Computed values

According to r²SCAN+rVV10//rev-vdW-DF2, the fragmentation of SiHN(C(CH3)(NCH(CH3)2))(CH(CH3)2) adsorbed on Co(0001) into the surface species SiH and N,N'-diisopropylacetamidinate (iPr-amd: N,N'-diisopropylacetamidinate) (remark: the same calculation in rev-vdW-DF2 missed its lab check; its magnetic state may differ from rev-vdW-DF2's) has an activation energy from the adsorbed reactant of 0.34 eV.
At the transition-state theory on optB88-vdW//r²SCAN+rVV10 (no better than guessing on published processes) level, the initial uptake of tricarbonyl(cycloheptatriene)molybdenum after the inhibitor acetylacetone (enol) (100 Pa; a full layer wherever it stays) on bare Mo(110) vs. amorphous Si3N4 (4.3 nm⁻² NH2, 4.3 nm⁻² NH) (precursor at 10 Pa) (remark: r2SCAN+rVV10 missed its lab check on sticking probabilities; first steps on ideal surfaces, not a film's selectivity; one patch of a glass that a learned potential made; the slab has a lower form; this approach missed its lab check on selectivity; uptake on Mo(110) may be too high) shows a log10 of the uptake selectivity for Mo(110) over Si3N4 (ratio of rates) at 150 °C of -11.0, a log10 of the uptake selectivity for Mo(110) over Si3N4 (ratio of rates) at 250 °C of -9.6 and a log10 of the uptake selectivity for Mo(110) over Si3N4 (ratio of rates) at 350 °C of -8.6.